Simulation summary

With LDA, we obtain for RuPtGeSi [Pmc21] a density of states within about 0.2 eV of the Fermi level of 0.122 states/eV per atom.